Calculated properties

At the r²SCAN+rVV10 level, a short-circuited TiN(111)/Hf0.5Zr0.5O2(001)/TiN(111) capacitor with a polar Pca2_1 film and Ti-terminated electrodes (8 cation planes thick, ordered alloy, rock-salt TiN strained to fit the film, abrupt single-domain model, polarization counted from cubic fluorite, with 1/2 O removed for each outermost cation at its top interface, polarized toward the top interface, at the interface that the polarization points toward) (remark: not checked against measurements; the film became distorted at an interface; the film reconstructed here) shows an areal density of contacts from the film's O to the electrode's Ti of 11.4 per nm², a shortest length of contacts from the film's O to the electrode's Ti of 2.08 Å, a mean length of contacts from the film's O to the electrode's Ti of 2.19 Å, an areal density of contacts from the film's Zr to the electrode's Ti of 13.9 per nm², a shortest length of contacts from the film's Zr to the electrode's Ti of 2.88 Å and a mean length of contacts from the film's Zr to the electrode's Ti of 3.30 Å.